Calculated properties

An O atom (neighbours Ga at 1.85 Å (which has 4 O), In at 2.10 Å (5 O), In at 2.18 Å (6 O); 3.98 Å from the defect) at an O vacancy (charge +2; the missing O was bonded to 3 Ga; nearest metals Ga at 2.0 Å, Ga at 2.2 Å, Ga at 2.3 Å, Ga at 3.2 Å and In at 3.5 Å) in amorphous indium gallium oxide with an atomic In:Ga ratio of 1:1 (convolved with a 1 eV broadening function, energies calibrated on the observed peak of ZnO) was studied in r2SCAN with half a core hole (remark: such values missed their lab check; a learned potential made the glass), where its location of the 5th of 5 maxima in the O K-edge absorption cross-section equals 544.0 eV.